DFT results

Crystal	Symmetry	System	Functional	Energy relative to the unstrained cell [meV/atom]	Uniaxial stress, positive in tension [GPa]
ordered Cd0.75Zn0.25Se	#156	uniaxial strain ∥ [11-20]: +4.5%, transverse dimensions constant	PET-MAD-S 1.6 (machine-learned potential)	11.71	2.971